compound  system  theory  remark  Ir 4f7/2 binding energy (referenced to the Fermi level, calibrated to one measured line) [eV]  XPS chemical shift of Ir 4f7/2 from the substrate component [eV]  initial-state Ir 4f7/2 chemical shift referenced to the substrate signal [eV]  final-state component of the Ir 4f7/2 CLS (referenced to the substrate line) [eV]
pristine Ir(111)  surface Ir atom (bonded to 9 Ir, and to Cl of the adsorbate; 0.1 Å above the adsorbate-free surface's top heavy atom) beside intact adsorbed MoO2Cl2, θ = 0.98 nm⁻²  r²SCAN ΔSCF on r²SCAN+rVV10 geometries  its lab check passed, but had no case like this; partly dissociated, with a bond stretched by over 18%; at best metastable, as a reacted form is lower  60.63  -0.18  -0.22  0.04